Calculated properties

BiZn₂Sr₂SbF₂ in P4mm
functional: PET-MAD-S 1.6 (machine-learned potential)
lowest optical phonon at the zone centre (negative if imaginary): 51.42 cm⁻¹

GdNaSe₂ in R-3m, under biaxial strain of -2.4% in the (0001) plane, other dimensions fixed
functional: PET-OMat-S (machine-learned potential)
lowest optical phonon at the zone centre (negative if imaginary): 110.4 cm⁻¹

Al7P4As3 in R3m
functional: PBEsol
lowest optical phonon at the zone centre (negative if imaginary): 45.35 cm⁻¹
mean electronic relative permittivity: 8.793
long-wavelength refractive index (mean over directions): 2.965
birefringence (extraordinary less ordinary index): 0.000

YCrO3 in R-3c
functional: PET-OMat-S (machine-learned potential)
remark: not the ground state
lowest optical phonon at the zone centre (negative if imaginary): -112.4 cm⁻¹